formula  symmetry  case  method  WF [eV]
Nb3VN4  P-6m2  (11-20) surface, 7.3 Å film  GGA-PBE  4.06